| Crystal | Space group | Theory | Remark | Alloy formation energy referenced to the Fm$\bar{3}$m phases of lanthanum and lithium [meV per atom] |
|---|---|---|---|---|
| Li$_3$La | Pm$\bar{3}$m | GGA-PBEsol | doubtful: the cell and its end members may not have kept one structure | 310.5 |